Simulation summary

formula, symmetry, system, method, phonon frequency below which 50% of the heat is carried for a grain size of 100 nm [1/cm], phonon frequency below which 90% of the heat is carried for a grain size of 100 nm [1/cm]
technetium trichloride, #12, temperature: 600 K, r2SCAN+rVV10, 60, 135